At the PBEsol level, the band of the antisymmetric C-H stretch of CH3 bonded to N (the 2nd highest in wavenumber of 3 such; 3 modes per cell) at the reacting site after the step Hf-O-H* + SiH(NMe2)3 → Hf-O-SiH(NMe2)2* + HNMe2 (earlier: HfCl4 binds at O-H and loses Cl as HCl, then H2O replaces the grafted group's Cl with OH, releasing HCl (three times)) on hydroxylated (101) face of α-cristobalite SiO2 with 4.9 OH nm⁻² present as single silanols (1.6 nm² cell) (remark: such values missed their lab check in r2SCAN+rVV10; the product may have lower forms) shows an intensity-weighted band center in the harmonic approximation of 2983 cm^-1.